Calculations on electrons in tetragonal Mg4 S1 Se2 Te1 (space group P-4m2) with r2SCAN with spin–orbit coupling yield a Seebeck coefficient S at T = 300 K and doping concentration 1e+18 cm⁻³ of -311 μV K⁻¹, a Seebeck coefficient S at T = 300 K and doping concentration 1e+19 cm⁻³ of -134 μV K⁻¹ and a Seebeck coefficient S at T = 300 K and doping concentration 1e+20 cm⁻³ of -37 μV K⁻¹.
Calculations on holes in tetragonal Ga5 Yb1 (space group I4/mmm) with r2SCAN with spin–orbit coupling (remark: The undoped crystal's own electrons and holes change the coefficient by 10 μV/K or more up to 10²¹ per cm³ at 300 K, up to 10²¹ at 600 K and up to 10²¹ at 900 K, and the second set's often at heavier doping and lower temperature too. Those values, of which some even have their sign reversed, hang on the overlap, and on giving electrons and holes the same relaxation time. r2SCAN can close a real gap) yield a Seebeck coefficient S at T = 300 K and doping concentration 1e+18 cm⁻³ of -26 μV K⁻¹, a Seebeck coefficient S at T = 300 K and doping concentration 1e+19 cm⁻³ of -27 μV K⁻¹, a Seebeck coefficient S at T = 300 K and doping concentration 1e+20 cm⁻³ of -28 μV K⁻¹ and a Seebeck coefficient S at T = 300 K and doping concentration 1e+21 cm⁻³ of -37 μV K⁻¹.
With HSE06 with spin–orbit coupling, we obtain for electrons in rhombohedral Bi1 Ca1 O3 (space group R3) (remark: The electrons are so heavy that they may hop rather than move in bands, which the calculation assumes) a Seebeck coefficient S at T = 300 K and doping concentration 1e+18 cm⁻³ of -772 μV K⁻¹, a Seebeck coefficient S at T = 300 K and doping concentration 1e+19 cm⁻³ of -574 μV K⁻¹, a Seebeck coefficient S at T = 300 K and doping concentration 1e+20 cm⁻³ of -376 μV K⁻¹ and a Seebeck coefficient S at T = 300 K and doping concentration 1e+21 cm⁻³ of -180 μV K⁻¹.
With r2SCAN with spin–orbit coupling, we obtain for holes in triclinic Ga2 S2 Te2 Zn1 (space group P1) a Seebeck coefficient S at T = 300 K and doping concentration 1e+18 cm⁻³ of 515 μV K⁻¹, a Seebeck coefficient S at T = 300 K and doping concentration 1e+19 cm⁻³ of 320 μV K⁻¹, a Seebeck coefficient S at T = 300 K and doping concentration 1e+20 cm⁻³ of 146 μV K⁻¹ and a Seebeck coefficient S at T = 300 K and doping concentration 1e+21 cm⁻³ of 50 μV K⁻¹.
Calculations on holes in triclinic C<sub>14</sub>H<sub>16</sub>N<sub>2</sub>O<sub>8</sub>Zn (space group P-1) with HSE06 with spin–orbit coupling yield a Seebeck coefficient S at T = 300 K and doping concentration 1e+18 cm⁻³ of 661 μV K⁻¹, a Seebeck coefficient S at T = 300 K and doping concentration 1e+19 cm⁻³ of 463 μV K⁻¹, a Seebeck coefficient S at T = 300 K and doping concentration 1e+20 cm⁻³ of 270 μV K⁻¹ and a Seebeck coefficient S at T = 300 K and doping concentration 1e+21 cm⁻³ of 103 μV K⁻¹.
Calculations on electrons in tetragonal Ga2 Mo1 O6 (space group P4<sub>2</sub>/mnm) with r2SCAN with spin–orbit coupling (remark: The undoped crystal's own electrons and holes change the coefficient by 10 μV/K or more up to 10¹⁸ per cm³ at 900 K, and the second set's often at heavier doping and lower temperature too. Those values hang on the gap, and on giving electrons and holes the same relaxation time. r2SCAN usually makes a gap too narrow. HSE06 gives these bands a gap of 2.00 eV) yield a Seebeck coefficient S at T = 300 K and doping concentration 1e+18 cm⁻³ of -471 μV K⁻¹, a Seebeck coefficient S at T = 300 K and doping concentration 1e+19 cm⁻³ of -276 μV K⁻¹, a Seebeck coefficient S at T = 300 K and doping concentration 1e+20 cm⁻³ of -110 μV K⁻¹ and a Seebeck coefficient S at T = 300 K and doping concentration 1e+21 cm⁻³ of -30 μV K⁻¹.
With HSE06 with spin–orbit coupling, we obtain for electrons in monoclinic Br6 Pb2 Pd1 (space group P2<sub>1</sub>/c) a Seebeck coefficient S at T = 300 K and doping concentration 1e+18 cm⁻³ of -649 μV K⁻¹, a Seebeck coefficient S at T = 300 K and doping concentration 1e+19 cm⁻³ of -451 μV K⁻¹, a Seebeck coefficient S at T = 300 K and doping concentration 1e+20 cm⁻³ of -257 μV K⁻¹ and a Seebeck coefficient S at T = 300 K and doping concentration 1e+21 cm⁻³ of -86 μV K⁻¹.
Calculations on holes in BaMgSiO4 (space group P63) with HSE06 with spin–orbit coupling (remark: The holes are so heavy that they may hop rather than move in bands, which the calculation assumes) yield a Seebeck coefficient S at T = 300 K and doping concentration 1e+18 cm⁻³ of 769 μV K⁻¹, a Seebeck coefficient S at T = 300 K and doping concentration 1e+19 cm⁻³ of 570 μV K⁻¹, a Seebeck coefficient S at T = 300 K and doping concentration 1e+20 cm⁻³ of 372 μV K⁻¹ and a Seebeck coefficient S at T = 300 K and doping concentration 1e+21 cm⁻³ of 175 μV K⁻¹.
Calculations on electrons in triclinic As1 Ba1 F7 (space group P-1) with HSE06 with spin–orbit coupling yield a Seebeck coefficient S at T = 300 K and doping concentration 1e+18 cm⁻³ of -479 μV K⁻¹, a Seebeck coefficient S at T = 300 K and doping concentration 1e+19 cm⁻³ of -284 μV K⁻¹, a Seebeck coefficient S at T = 300 K and doping concentration 1e+20 cm⁻³ of -114 μV K⁻¹ and a Seebeck coefficient S at T = 300 K and doping concentration 1e+21 cm⁻³ of -28 μV K⁻¹.
Calculations on electrons in Ba3SrTa2O9 (space group P63/m) with r2SCAN with spin–orbit coupling yield a Seebeck coefficient S at T = 300 K and doping concentration 1e+18 cm⁻³ of -540 μV K⁻¹, a Seebeck coefficient S at T = 300 K and doping concentration 1e+19 cm⁻³ of -344 μV K⁻¹, a Seebeck coefficient S at T = 300 K and doping concentration 1e+20 cm⁻³ of -165 μV K⁻¹ and a Seebeck coefficient S at T = 300 K and doping concentration 1e+21 cm⁻³ of -96 μV K⁻¹.
Calculations on electrons in trigonal Bi2 Ca2 Se5 (space group P-3m1) with HSE06 with spin–orbit coupling yield a Seebeck coefficient S at T = 300 K and doping concentration 1e+18 cm⁻³ of -333 μV K⁻¹, a Seebeck coefficient S at T = 300 K and doping concentration 1e+19 cm⁻³ of -156 μV K⁻¹ and a Seebeck coefficient S at T = 300 K and doping concentration 1e+20 cm⁻³ of -56 μV K⁻¹.
With r2SCAN with spin–orbit coupling, we obtain for electrons in orthorhombic Ba3 Ge2 Mg1 (space group Ibam) (remark: The undoped crystal's own electrons and holes change the coefficient by 10 μV/K or more up to 10¹⁹ per cm³ at 600 K and up to 10²⁰ at 900 K, and the second set's often at heavier doping and lower temperature too. Those values hang on the gap, and on giving electrons and holes the same relaxation time. r2SCAN usually makes a gap too narrow. HSE06 gives these bands a gap of 0.46 eV) a Seebeck coefficient S at T = 300 K and doping concentration 1e+18 cm⁻³ of -363 μV K⁻¹, a Seebeck coefficient S at T = 300 K and doping concentration 1e+19 cm⁻³ of -181 μV K⁻¹, a Seebeck coefficient S at T = 300 K and doping concentration 1e+20 cm⁻³ of -63 μV K⁻¹ and a Seebeck coefficient S at T = 300 K and doping concentration 1e+21 cm⁻³ of -56 μV K⁻¹.
With r2SCAN with spin–orbit coupling, we obtain for holes in c-boron nitride a Seebeck coefficient S at T = 300 K and doping concentration 1e+18 cm⁻³ of 592 μV K⁻¹, a Seebeck coefficient S at T = 300 K and doping concentration 1e+19 cm⁻³ of 394 μV K⁻¹, a Seebeck coefficient S at T = 300 K and doping concentration 1e+20 cm⁻³ of 205 μV K⁻¹ and a Seebeck coefficient S at T = 300 K and doping concentration 1e+21 cm⁻³ of 62 μV K⁻¹.
With HSE06 with spin–orbit coupling, we obtain for holes in pyrite-type ZnSe2 (space group Pa-3) a Seebeck coefficient S at T = 300 K and doping concentration 1e+18 cm⁻³ of 542 μV K⁻¹, a Seebeck coefficient S at T = 300 K and doping concentration 1e+19 cm⁻³ of 345 μV K⁻¹, a Seebeck coefficient S at T = 300 K and doping concentration 1e+20 cm⁻³ of 160 μV K⁻¹ and a Seebeck coefficient S at T = 300 K and doping concentration 1e+21 cm⁻³ of 41 μV K⁻¹.
Calculations on holes in monoclinic Li5 Nb1 O5 (space group C2/c) with HSE06 with spin–orbit coupling yield a Seebeck coefficient S at T = 300 K and doping concentration 1e+18 cm⁻³ of 764 μV K⁻¹, a Seebeck coefficient S at T = 300 K and doping concentration 1e+19 cm⁻³ of 566 μV K⁻¹, a Seebeck coefficient S at T = 300 K and doping concentration 1e+20 cm⁻³ of 368 μV K⁻¹ and a Seebeck coefficient S at T = 300 K and doping concentration 1e+21 cm⁻³ of 173 μV K⁻¹.
With DFT-HSE06, we obtain for holes in rhombohedral Dy1 Na1 Se2 (space group R-3m) a Seebeck coefficient S at T = 300 K and doping concentration 1e+18 cm⁻³ of 534 μV K⁻¹, a Seebeck coefficient S at T = 300 K and doping concentration 1e+19 cm⁻³ of 338 μV K⁻¹, a Seebeck coefficient S at T = 300 K and doping concentration 1e+20 cm⁻³ of 163 μV K⁻¹ and a Seebeck coefficient S at T = 300 K and doping concentration 1e+21 cm⁻³ of 71 μV K⁻¹.
With HSE06 with spin–orbit coupling, we obtain for holes in orthorhombic Al1 Cu1 Mg14 O16 (space group Pmmm) a Seebeck coefficient S at T = 300 K and doping concentration 1e+18 cm⁻³ of 681 μV K⁻¹, a Seebeck coefficient S at T = 300 K and doping concentration 1e+19 cm⁻³ of 483 μV K⁻¹, a Seebeck coefficient S at T = 300 K and doping concentration 1e+20 cm⁻³ of 283 μV K⁻¹ and a Seebeck coefficient S at T = 300 K and doping concentration 1e+21 cm⁻³ of 74 μV K⁻¹.
Calculations on electrons in orthorhombic Mg1 O2 Zn1 (space group Pmc2<sub>1</sub>) with r2SCAN with spin–orbit coupling yield a Seebeck coefficient S at T = 300 K and doping concentration 1e+18 cm⁻³ of -341 μV K⁻¹, a Seebeck coefficient S at T = 300 K and doping concentration 1e+19 cm⁻³ of -158 μV K⁻¹ and a Seebeck coefficient S at T = 300 K and doping concentration 1e+20 cm⁻³ of -44 μV K⁻¹.
With r2SCAN with spin–orbit coupling, we obtain for electrons in tetragonal B1 K1 N2 Na2 (space group I4/mmm) a Seebeck coefficient S at T = 300 K and doping concentration 1e+18 cm⁻³ of -390 μV K⁻¹, a Seebeck coefficient S at T = 300 K and doping concentration 1e+19 cm⁻³ of -200 μV K⁻¹ and a Seebeck coefficient S at T = 300 K and doping concentration 1e+20 cm⁻³ of -62 μV K⁻¹.
Calculations on electrons in pekovite (SrSi<sub>2</sub>B<sub>2</sub>O<sub>8</sub>) with HSE06 with spin–orbit coupling yield a Seebeck coefficient S at T = 300 K and doping concentration 1e+18 cm⁻³ of -409 μV K⁻¹, a Seebeck coefficient S at T = 300 K and doping concentration 1e+19 cm⁻³ of -218 μV K⁻¹ and a Seebeck coefficient S at T = 300 K and doping concentration 1e+20 cm⁻³ of -71 μV K⁻¹.
With r2SCAN with spin–orbit coupling, we obtain for electrons in Mg2BN2Br (space group C2/c) a Seebeck coefficient S at T = 300 K and doping concentration 1e+18 cm⁻³ of -359 μV K⁻¹, a Seebeck coefficient S at T = 300 K and doping concentration 1e+19 cm⁻³ of -174 μV K⁻¹ and a Seebeck coefficient S at T = 300 K and doping concentration 1e+20 cm⁻³ of -50 μV K⁻¹.
Calculations on electrons in cubic Li2 Sn1 Zn1 (space group Fm-3m) with r2SCAN with spin–orbit coupling (remark: The undoped crystal's own electrons and holes change the coefficient by 10 μV/K or more up to 10²¹ per cm³ at 300 K, up to 10²¹ at 600 K and up to 10²¹ at 900 K, and the second set's often at heavier doping and lower temperature too. Those values, of which some even have their sign reversed, hang on the overlap, and on giving electrons and holes the same relaxation time. r2SCAN can close a real gap. HSE06 gives these bands no gap) yield a Seebeck coefficient S at T = 300 K and doping concentration 1e+18 cm⁻³ of 2 μV K⁻¹, a Seebeck coefficient S at T = 300 K and doping concentration 1e+19 cm⁻³ of 2 μV K⁻¹, a Seebeck coefficient S at T = 300 K and doping concentration 1e+20 cm⁻³ of 2 μV K⁻¹ and a Seebeck coefficient S at T = 300 K and doping concentration 1e+21 cm⁻³ of 2 μV K⁻¹.
Calculations on holes in SrCaMgAs2 (space group Cmc21) with HSE06 with spin–orbit coupling yield a Seebeck coefficient S at T = 300 K and doping concentration 1e+18 cm⁻³ of 397 μV K⁻¹, a Seebeck coefficient S at T = 300 K and doping concentration 1e+19 cm⁻³ of 208 μV K⁻¹, a Seebeck coefficient S at T = 300 K and doping concentration 1e+20 cm⁻³ of 73 μV K⁻¹ and a Seebeck coefficient S at T = 300 K and doping concentration 1e+21 cm⁻³ of 30 μV K⁻¹.
With r2SCAN with spin–orbit coupling, we obtain for holes in Ca3GeN3 (space group R-3) (remark: The undoped crystal's own electrons and holes change the coefficient by 10 μV/K or more up to 10¹⁸ per cm³ at 600 K and up to 10¹⁹ at 900 K, and the second set's often at heavier doping and lower temperature too. Those values, of which some even have their sign reversed, hang on the gap, and on giving electrons and holes the same relaxation time. r2SCAN usually makes a gap too narrow. HSE06 gives these bands a gap of 1.26 eV) a Seebeck coefficient S at T = 300 K and doping concentration 1e+18 cm⁻³ of 635 μV K⁻¹, a Seebeck coefficient S at T = 300 K and doping concentration 1e+19 cm⁻³ of 438 μV K⁻¹, a Seebeck coefficient S at T = 300 K and doping concentration 1e+20 cm⁻³ of 245 μV K⁻¹ and a Seebeck coefficient S at T = 300 K and doping concentration 1e+21 cm⁻³ of 85 μV K⁻¹.